Calculated properties

* β-Si3N4 (10-10) surface without adsorbates, surface Si atom (bonded to 3 N, and to F of the adsorbate; 0.1 Å above the adsorbate-free surface's top heavy atom) beside intact adsorbed HF, surface coverage 0.76 nm⁻²: r2SCAN+rVV10 (remark: at best metastable, as a reacted form is lower) distance from Si to its nearest bonded N neighbour 1.65 Å, max. Si-N bond distance 1.66 Å, Si(surface)-F(adsorbate) bond distance 1.99 Å
* Ru(acac)3(ads) → Ru(CH3C(O)CHC(CH2)O)(acac)2(ads) + H(ads) on B-precovered Ru(10-15) (10.6 B/nm²), 1.69 nm² cell, acac: acetylacetonate: RPBE//rev-vdW-DF2 (remark: the surface itself rearranges; the search may have missed a lower arrangement of the layer) apparent activation barrier, referenced to the gas-phase reactant 0.28 eV
* niobium silicide (NbSi2) (space group No. 180), point defect Fe_{Nb}: optB86b-vdW on r2SCAN geometries (remark: not checked against measurements) dissolution energy of Fe with elemental bulk Fe and Nb as reference states 1.84 eV
* Gd-substituted Pbca HfO2 (antipolar orthorhombic), Gd/(all cations) = 6.25%, compensating O vacancy site fraction = 1.56%, in-plane lattice fixed to the polar phase's (001) plane at -3% biaxial strain, most stable orientation of this phase, one Hf30Gd2O63 special quasirandom structure: GGA-PBEsol (remark: not checked against measurements; 4f levels left out) computed bandgap (counting any defect levels) 3.87 eV